crystal	space group	theory	remark	magnetic moment [Bohr magnetons per atom]
LiTl$_{2}$MoF$_{6}$	No. 225	r2SCAN+U	the magnetic order is undecided	0.3
NaNbF$_{6}$	No. 225	GGA-PBE	-	0.0
CaZr(BO$_{3}$)$_{2}$	No. 148	r2SCAN+U	-	0.0
SrCuScS$_{3}$	No. 63	r²SCAN	-	0.0